DFT (r2SCAN) run on Cd2Mg5Se7 (R3m) finished: average volume per atom = 27.0 A^3/atom
DFT (r2SCAN) run on SrLaNS (R3m) finished: formation enthalpy = -1.92 eV per atom
SCAN0 run on HgS2Sn (R-3m) finished: average volume per atom = 26.4 A^3/atom
SevenNet-l3i5 (machine-learned potential) run on Hf2GaC (R-3m), +1.5% uniaxial strain along [11-20], other dimensions held finished: min. optical phonon freq. at Γ (imag. as negative) = 101.8 1/cm
hybrid DFT (HSE06) run on CaZr2Ir2 (I4/mmm), +3% biaxial strain in the (001) plane finished: DOS within ~0.2 eV of EF = 0.623 states/eV per atom, energy difference ΔE with respect to the unstrained lattice = 19.57 meV atom⁻¹, ⟨σ∥⟩ (tension positive) = 4.517 GPa
r2SCAN-L run on GeMo2SiTa2 (P4mm) finished: formation enthalpy = -0.20 eV per atom
hybrid DFT (HSE06) run on O4SrZn3 (Pm-3m) finished: mass per unit volume = 6.088 g/cc, mean NN distance = 2.280 Å, cell length a = 4.561 Å, average distance from the Zn site to its 6 nearest neighbors = 2.280 Å
DFT-PBEsol run on BaBi2Ca3Sn2 (Fmmm) finished: theoretical electronic band gap = 0.00 eV
hybrid DFT (HSE06) run on RbLiSnCl6 (P312), +1.6% biaxial strain in the (0001) plane, other dimensions held (remark: without LO-TO splitting) finished: top zone-centre optical mode = 313 1/cm
DFT-PBEsol run on WC-type MoP, biaxially strained by +1.5% in the (0001) plane, cell otherwise fixed finished: phonon-limited in-plane resistivity ρab at room temperature = 12.65 micro-ohm cm, phonon-induced electrical resistivity in the c direction at room temperature = 9.194 micro-ohm cm, electron-phonon coupling constant λ = 0.272, conduction-electron mean free path at room temperature = 10.25 nm
DFT (r2SCAN) run on H6Li3NaRb2 (C2) finished: effective mass of electrons = 0.54 m₀
HSEsol run on CaAlNi4 (F-43m) finished: theoretical electronic band gap = 0.00 eV
DFT-PBEsol run on CuSr2 (I4/mcm) finished: theoretical electronic band gap = 0.00 eV
hybrid DFT (HSE06) run on Hf3ZrV2N6 (P-6m2) finished: theoretical electronic band gap = 0.00 eV
DFT (LDA) run on AgMgPd2 (C2/m) finished: DOS within ~0.4 eV of EF = 0.343 states/eV per atom
BEEF-vdW run on Zr2CN (Pmma) finished: average volume per atom = 12.6 A^3/atom
r2SCAN-L run on AsGa3P2 (P3m1), -3% biaxial strain parallel to (0001) finished: energy difference ΔE with respect to the unstrained lattice = 25.24 meV atom⁻¹, ⟨σ∥⟩ (tension positive) = -6.390 GPa
evGW0@r2SCAN run on Al2As6BGa3 (P3m1) finished: theoretical electronic band gap = 0.79 eV
r2SCAN+D3(BJ) run on NiAs-type BeSe finished: mass per unit volume = 5.025 g/cc, mean NN distance = 2.441 Å, cell length a = 3.490 Å, cell length c = 5.511 Å, shortest distance between beryllium and a neighbouring atom = 2.441 Å [lab value: BeSe (sphalerite, F-43m): density 4.315 g/cm³]
hybrid DFT (HSE06) run on Co2Ge2STe3 (R3m), keeping the Sn2Ge2STe3 lattice finished: net spin moment = 0.18 μ_B/atom
DFT-PBEsol run on Si2Sn (C2/m) finished: formation enthalpy = 0.09 eV per atom
Stillinger-Weber (force field) run on HgS3TeZn3 (R3m), under uniaxial strain of +1.6% in the [1-100] direction finished: min. optical phonon freq. at Γ (imag. as negative) = 41.33 1/cm
DFT (LDA) run on AlAs6B2GaIn2 (P1) (remark: doubtful: it includes the strain energy of another functional's geometry) finished: formation enthalpy = -0.09 eV per atom
DFT (LDA) run on BeCdHgS3 (P3m1) finished: average volume per atom = 20.6 A^3/atom